{"compound": "Cu2O(100) slab with 5.6 bridge-bonded OH per nm² (native Cu oxide model)", "system": "MoCl5 adsorbed on a full inhibitor layer of acetylacetone (enol) (bound by Hacac + OH* → C5H7O2* + H2O; 2.8 per nm²), less one molecule per cell,, 1.43 nm² cell", "method": "transition-state theory on rev-vdW-DF2//r2SCAN+rVV10", "remark": "not checked against measurements; with estimated vibrations", "Arrhenius activation energy of molecular desorption (400 °C) [eV]": 1.80, "log10 of the rate constant of molecular desorption in s⁻¹ (250 °C)": -0.5, "log10 of the rate constant of molecular desorption in s⁻¹ (400 °C)": 3.4, "log10 of the rate constant of molecular desorption in s⁻¹ (550 °C)": 5.9}
{"compound": "isolated Cr⁰–Xe⁰ atom pair", "system": "lowest electronic state found, spin-unrestricted", "method": "scalar-relativistic Hartree-Fock", "remark": "unlike r2SCAN's", "net number of unpaired spins (0.7 Å apart)": 2, "net number of unpaired spins (1.5 Å apart)": 6, "net number of unpaired spins (1.6 Å apart)": 6, "net number of unpaired spins (1.8 Å apart)": 6}
{"compound": "rock salt GaN with Zn on 12.5% of the cation sites and Mo on 4.17% of the cation sites", "system": "stress-free, one quasi-random Ga40Zn6Mo2N48 cell", "method": "r2SCAN+rVV10", "remark": "not checked against measurements", "lattice constant a [Å]": 4.240}
{"compound": "SnF(OH)2⁻ + F dissociation channel of electron attachment to an isolated SnF2(OH)2 molecule", "method": "ωB97M-V//ωB97X-D3(BJ)", "remark": "not checked against measurements", "thermochemical threshold energy at 0 K [eV]": 1.35}
{"compound": "a-HfO2 (6.7 OH/nm²)", "system": "reaction O-H* + HfCp2Cl2 → O-Hf(C5H5)Cl2* + CpH (HfCp2Cl2 = dichlorobis(cyclopentadienyl)hafnium) at a full inhibitor layer of (dimethylamino)trimethylsilane (bound by SiMe3(NMe2) + H* → SiC3H9* + C2H7N; 2.5 per nm²), less one molecule per cell,, 1.19 nm² cell", "method": "r2SCAN+rVV10", "remark": "not checked against measurements; one patch of a glass that a learned potential made; other bonds change too", "reaction energy (from the separated reactants to the adsorbed products) [eV]": 0.00, "reaction energy (from the separated reactants to the separated products) [eV]": -0.34}
{"compound": "bare amorphous InGaZnO4", "system": "C atom (in C9H17N2Zr; bonded to H, 2 C and Zr; one of 5 alike) of reacted ZrCp(NMe2)3 (split into C9H17N2Zr (on O and Zn) and C2H6N (on Ga)), coverage 0.86 per nm²", "method": "PBEsol ΔSCF on r2SCAN+rVV10 geometries", "remark": "not checked against measurements; one small patch, and a learned potential made the glass; other products may be lower", "core-level C 1s binding-energy shift (relative to C bonded to H, 2 C and Zr in gaseous ZrCp(NMe2)3) [eV]": 1.28}
{"compound": "gas-phase dissociation C5Me5H⁺ → C5Me5 + H⁺", "system": "parent molecule: pentamethylcyclopentadiene", "method": "ωB97M-V//ωB97X-D3(BJ)", "remark": "not checked against measurements", "dissociation energy at 0 K [eV]": 9.73}
{"compound": "reaction MoCp2* → Mo(cyclo[CCHCHCHCH])(Cp)* + H* on Si-terminated Mo3Si(110)", "method": "optB88-vdW//rev-vdW-DF2", "remark": "the same calculation in rev-vdW-DF2 missed its lab check", "activation barrier from the adsorbed reactant [eV]": 0.37}